Computed values

gas-phase dissociative ionization e⁻ + ZnH(tBu) → Zn(tBu) + H⁺ + 2 e⁻ | r²SCAN-D4//ωB97X-D3(BJ) (remark: not checked against measurements) | thermodynamic threshold energy at 0 K 16.68 eV
the gas-phase dissociative electron attachment e⁻ + Mg(OH)(OtBu) → Mg(OH)⁻ + OtBu | B2GP-PLYP-D3(BJ)//ωB97X-D3(BJ) (remark: not checked against measurements) | thermodynamic threshold energy at 0 K 3.12 eV
loss of neutral CO on electron ionization of gas-phase Ag(CO) to leave Ag⁺ and 2 free electrons | r²SCAN-D4//ωB97X-D3(BJ) (remark: not checked against measurements) | thermodynamic threshold energy at 0 K 7.98 eV
the gas-phase dissociative ionization e⁻ + MoCl(PMe3)2 → MoCl(PMe3) + PMe3⁺ + 2 e⁻ | ωB97M-V//ωB97X-D3(BJ) (remark: not checked against measurements) | thermodynamic threshold energy at 0 K 8.72 eV
the gas-phase ion-pair formation e⁻ + FeCl2(CO)2 → FeCl2(CO)⁻ + CO⁺ + e⁻ | r²SCAN-D4//ωB97X-D3(BJ) (remark: not checked against measurements) | thermodynamic threshold energy at 0 K 11.83 eV
gas-phase dissociative ionization e⁻ + GaMePh → GaMe⁺ + Ph + 2 e⁻ | ωB97M-V//ωB97X-D3(BJ) (remark: not checked against measurements) | thermodynamic threshold energy at 0 K 9.63 eV
dissociative electron capture by gaseous IF3 to give IF2⁻ and atomic fluorine | PBE0-D3(BJ)//ωB97X-D3(BJ) (remark: not checked against measurements) | thermodynamic threshold energy at 0 K -1.05 eV
gas-phase ion-pair formation e⁻ + Ru(CO)4(CNMe) → Ru(CO)3(CNMe)⁻ + CO⁺ + e⁻, CNMe: methyl isocyanide | r²SCAN-D4//ωB97X-D3(BJ) (remark: not checked against measurements) | thermodynamic threshold energy at 0 K 13.77 eV
the gas-phase dissociative ionization e⁻ + InH(OtBu) → InH⁺ + OtBu + 2 e⁻ | CCSD(T)//ωB97X-D3(BJ) (remark: not checked against measurements) | thermodynamic threshold energy at 0 K 10.01 eV
dissociative electron attachment to gas-phase GaH(PH3) producing GaH⁻ and PH3 | ωB97M-V//ωB97X-D3(BJ) (remark: not checked against measurements) | thermodynamic threshold energy at 0 K 0.13 eV
dissociative ionization of gas-phase PS2 by electron impact to give PS⁺ + S + 2e⁻ | CCSD(T)//ωB97X-D3(BJ) (remark: not checked against measurements) | thermodynamic threshold energy at 0 K 10.96 eV
gas-phase electron-impact dissociative ionization SiH2(CO) + e⁻ → CO⁺ + SiH2 + 2e⁻ | CCSD(T)//ωB97X-D3(BJ) (remark: not checked against measurements) | thermodynamic threshold energy at 0 K 14.92 eV